Computed values

- PbSi$_{5}$ (space group P3m1), (11$\bar{2}$0) surface plane, slab thickness = 4.0 Å: DFT (LDA) theoretical band gap 0.0 eV
- ZrSi3O8 (space group Fmm2): HSE03 theoretical band gap 6.1 eV